{"compound": "reactant complex of the gas-phase ligand exchange MoHCp(CO)3 + AlH3 → MoH2(CO)3 + AlH2Cp", "system": "spin multiplicity 1", "method": "ωB97X-D3(BJ)", "Al–C distance (bond formed in the reaction) [Å]": 3.28, "Mayer bond order for the aluminum–carbon bond established in the course of the reaction": 0.00}
{"compound": "reactant complex of the gas-phase reaction Al(CH3CH(CH3)O)(CH3)2 + HOSiH2OSiH2OH → Al(OSiH2OSiH2OH)(CH3CH(CH3)O)(CH3) + CH4", "system": "singlet; path: direct proton transfer from the second OH; second reactant: a molecular model of a pair of neighbouring silanols; surface modeled: silica", "method": "ωB97X-D3(BJ)", "length of the Al–C bond that is cleaved in the reaction [Å]": 1.96, "Al–C Mayer BO (bond cleaved in the reaction)": 1.10, "H-O distance (shorter bond that the reaction breaks) [Å]": 0.96, "H-O Mayer bond order (shorter bond that the reaction breaks)": 0.94, "H-O distance (longer bond that the reaction breaks) [Å]": 0.98, "H-O Mayer bond order (longer bond that the reaction breaks)": 0.89}
{"compound": "gaseous AlMe2Cl(NCMe)", "system": "NCMe: acetonitrile", "method": "PBE0-D3(BJ)", "Al-L bond length (L bound through C) [Å]": 1.958, "Al-L bond length (L bound through Cl) [Å]": 2.159, "Al-L bond length (L bound through N) [Å]": 2.034, "IAO partial charge of the central Al atom [e]": 1.05, "QTAIM atomic charge q(Al) at the central atom [e]": 2.38}
{"compound": "gas-phase reaction Al(CH3)3 + HOSiH2OSiH2OH → Al(OSiH2OSiH2OH)(CH3)2 + CH4", "system": "second reactant: a molecular model of a pair of neighbouring silanols; surface modeled: silica", "method": "ωB97X-D3(BJ)", "Al–C interatomic distance for the bond that reacts in the first reactant [Å]": 1.96, "Mayer bond order (MBO) of the reactive Al–C bond in the first reactant": 1.05, "Al partial charge in the first reactant (Hirshfeld scheme) [e]": 0.59, "H-O distance (shorter reacting bond in the second reactant) [Å]": 0.96, "H-O Mayer bond order (shorter reacting bond in the second reactant)": 0.94, "H-O distance (longer reacting bond in the second reactant) [Å]": 0.97}
{"compound": "gaseous Al(iBu)", "system": "name: isobutylaluminium", "method": "ωB97X-D3(BJ)", "central atom–ligand distance d(Al–C) [Å]": 1.995}
{"compound": "the reactant complex of the gas-phase ligand exchange MoCp(CO)2(NO) + AlCl3 → MoCl(CO)2(NO) + AlCpCl2", "system": "singlet", "method": "ωB97X-D3(BJ)", "Al–C distance (bond formed in the reaction) [Å]": 4.16, "Mayer bond order for the aluminum–carbon bond established in the course of the reaction": 0.00}
{"compound": "gas-phase ligand exchange Al(CH3CH(CH3)O)(CH3)2 + SiH2Cl2 → Al(CH3CH(CH3)O)(CH3)Cl + SiH2ClCH3", "method": "ωB97X-D3(BJ)", "Al–C interatomic distance for the bond that reacts in the first reactant [Å]": 1.95, "Mayer bond order (MBO) of the reactive Al–C bond in the first reactant": 1.08, "Al partial charge in the first reactant (Hirshfeld scheme) [e]": 0.61, "length of the reacting Si–Cl bond in the second reactant [Å]": 2.04, "Mayer's bond order for the reacting silicon-chlorine bond in the second-listed reactant": 1.18, "Hirshfeld charge of the silicon atom in the second reactant [e]": 0.35}
{"compound": "transition state of the gas-phase reaction Al(CH3CH(CH3)O)(CH3)2 + SiH(NH2)3 → AlH(CH3CH(CH3)O)(CH3) + Si(CH3)(NH2)3", "system": "singlet path; second reactant: a molecular model of a hydride on nitride; surface modeled: silicon nitride", "method": "ωB97X-D3(BJ)", "remark": "another of the model's groups binds in the highest saddle, which may lie too low", "r(Al–C) for the bond being broken [Å]": 2.36, "Mayer bond order of the breaking Al–C bond": 0.31, "r(Si–H) for the bond being broken [Å]": 1.61, "Mayer bond order of the breaking Si–H bond": 0.69, "distance between the Al and H atoms of the bond being made [Å]": 2.15, "Mayer bond order of the incipient Al···H bond": 0.22}
{"compound": "the transition state of the gas-phase reaction Al(CH3CH(CH3)O)(CH3)2 + cyclo[OSiH2OSiH2OSiH2] → Al(OSiH2OSiH2OSiH2CH3)(CH3CH(CH3)O)(CH3)", "system": "singlet path; second reactant: a molecular model of a siloxane ring of three Si; surface modeled: silica", "method": "ωB97X-D3(BJ)", "r(Al–C) for the bond being broken [Å]": 2.13, "Mayer bond order of the breaking Al–C bond": 0.54, "r(Si–O) for the bond being broken [Å]": 1.87, "Mayer bond order of the breaking Si–O bond": 0.60, "distance between the Al and O atoms of the bond being made [Å]": 1.80, "Mayer bond order of the incipient Al···O bond": 0.68}
{"compound": "gaseous Al(CH3CH(CH3)O)(C2H5)2", "method": "PBE0-D3(BJ)", "bond length between the central Al atom and the ligand C atom [Å]": 1.954, "bond length between the central Al atom and the ligand O atom [Å]": 1.697, "IAO partial charge of the central Al atom [e]": 1.22, "partial atomic charge of the central Al by Bader partitioning [e]": 2.34}
{"compound": "transition state for gas-phase ligand exchange between SiCl(CH3)3 and AlCl3 to give SiCl2(CH3)2 and Al(CH3)Cl2", "system": "via the spin-singlet route", "method": "ωB97X-D3(BJ)", "distance between the Al and C atoms of the bond being made [Å]": 1.99, "Mayer bond order of the incipient Al···C bond": 0.83}
{"compound": "an intermediate of the gas-phase ligand exchange Ru(MeCp)2 + AlH3 → RuH(MeCp) + AlH2(MeCp)", "system": "singlet, with both the old and the new bonds", "method": "ωB97X-D3(BJ)", "Al–C distance (bond formed in the reaction) [Å]": 2.00, "Mayer bond order for the aluminum–carbon bond established in the course of the reaction": 1.06}
{"compound": "reactant complex of the gas-phase ligand exchange Ru(C2H5)Cp(CO)2 + Al(CH3)2Cl → RuCpCl(CO)2 + Al(C2H5)(CH3)2", "system": "spin multiplicity 1", "method": "ωB97X-D3(BJ)", "Al–C distance (bond formed in the reaction) [Å]": 4.39, "Mayer bond order for the aluminum–carbon bond established in the course of the reaction": 0.00}
{"compound": "intermediate of the gas-phase ligand exchange Al(CH3CH(CH3)O)(CH3)2 + AlH3 → AlH(CH3CH(CH3)O)(CH3) + AlH2(CH3)", "system": "singlet state, after bond formation but before bond cleavage", "method": "ωB97X-D3(BJ)", "length of the Al–C bond that is cleaved in the reaction [Å]": 2.14, "Al–C Mayer BO (bond cleaved in the reaction)": 0.57, "length of the Al–H bond that is cleaved in the reaction [Å]": 1.72, "Al–H Mayer BO (bond cleaved in the reaction)": 0.49, "Al–H distance (bond formed in the reaction) [Å]": 1.74, "Mayer bond order for the aluminum–hydrogen bond established in the course of the reaction": 0.43}
{"compound": "gaseous Al(C2H5)2I", "method": "PBE0-D3(BJ)", "bond length between the central Al atom and the ligand C atom [Å]": 1.954, "bond length between the central Al atom and the ligand I atom [Å]": 2.497, "IAO partial charge of the central Al atom [e]": 0.92, "partial atomic charge of the central Al by Bader partitioning [e]": 2.23}
{"compound": "intermediate in the gas-phase exchange of ligands between Zn(C2H5)2 and Al(CH3)3 to give Zn(C2H5)(CH3) and Al(C2H5)(CH3)2", "system": "singlet, both breaking and forming bonds present, off the reaction path", "method": "ωB97X-D3(BJ)", "Al–C distance (bond formed in the reaction) [Å]": 2.12, "Mayer bond order for the aluminum–carbon bond established in the course of the reaction": 0.56}
{"compound": "the gas-phase silylation Al(C2H5)3 + Si2H6 → Al(C2H5)2(SiH3) + SiH3CH2CH3", "method": "ωB97X-D3(BJ)", "Al–C interatomic distance for the bond that reacts in the first reactant [Å]": 1.96, "Mayer bond order (MBO) of the reactive Al–C bond in the first reactant": 1.03, "Al partial charge in the first reactant (Hirshfeld scheme) [e]": 0.57, "r_Si–Si (reacting bond, reactant 2) [Å]": 2.33, "MBO of the reacting Si–Si bond in reactant 2": 0.95, "second reactant's Hirshfeld charge on the reaction-site silicon atom [e]": 0.2}
{"compound": "gaseous AlMe(NHMe)", "system": "name: methyl(methylamido)aluminium", "method": "ωB97X-D3(BJ)", "central atom–ligand distance d(Al–C) [Å]": 1.973, "interatomic distance d(Al-N) [Å]": 1.781, "θ_C-Al-N [deg]": 117}
{"compound": "reaction Al(CH3)3(g) + SiHCl3(g) → Al(SiCl3)(CH3)2(g) + CH4(g)", "method": "ωB97X-D3(BJ)", "Al–C interatomic distance for the bond that reacts in the first reactant [Å]": 1.96, "Mayer bond order (MBO) of the reactive Al–C bond in the first reactant": 1.05, "Al partial charge in the first reactant (Hirshfeld scheme) [e]": 0.59, "length of the reacting H–Si bond in the second reactant [Å]": 1.47, "Mayer's bond order for the reacting hydrogen-silicon bond in the second-listed reactant": 0.94}
{"compound": "reactant complex of the gas-phase ligand exchange Pt(MeCp)(CH3)3 + AlH3 → PtH(MeCp)(CH3)2 + AlH2(CH3)", "system": "spin multiplicity 1", "method": "ωB97X-D3(BJ)", "Al–C distance (bond formed in the reaction) [Å]": 3.41, "Mayer bond order for the aluminum–carbon bond established in the course of the reaction": 0.00}
{"compound": "gaseous AlMe(OH)⁺", "system": "singlet, cation of: hydroxo(methyl)aluminium", "method": "ωB97X-D3(BJ)", "interatomic distance d(Al-C) [Å]": 1.903, "interatomic distance d(Al-O) [Å]": 1.602, "θ_C-Al-O [deg]": 180}
{"compound": "gaseous AlMe(NH2)2⁺", "system": "doublet, cation of: diamido(methyl)aluminium", "method": "ωB97X-D3(BJ)", "interatomic distance d(Al-C) [Å]": 1.911, "shortest center-to-ligand Al-N distance [Å]": 1.750, "longest center-to-ligand Al–N distance [Å]": 1.951, "smallest angle subtended at aluminum by its carbon and nitrogen neighbours [deg]": 117, "∠(C–Al–N)_max [deg]": 142, "angle N-Al-N [deg]": 102}
{"compound": "gaseous Al(nBu)Cl2⁺", "system": "doublet, cation of: butyldichloroaluminium", "method": "ωB97X-D3(BJ)", "central atom–ligand distance d(Al–C) [Å]": 2.210, "central atom–ligand distance d(Al–Cl) [Å]": 2.046, "smallest angle subtended at aluminum by its carbon and chlorine neighbours [deg]": 107, "∠(C–Al–Cl)_max [deg]": 108, "angle Cl-Al-Cl [deg]": 131}
{"compound": "the transition state of the gas-phase silylation Al(CH3)2Cl + Si2H6 → Al(SiH3)(CH3)Cl + SiH3CH3", "system": "singlet path", "method": "ωB97X-D3(BJ)", "r(Al–C) for the bond being broken [Å]": 2.08, "Mayer bond order of the breaking Al–C bond": 0.60, "breaking-bond distance r(Si–Si) [Å]": 2.65, "MBO of the breaking Si–Si bond": 0.55, "distance between the Al and Si atoms of the bond being made [Å]": 2.50, "Mayer bond order of the incipient Al···Si bond": 0.48}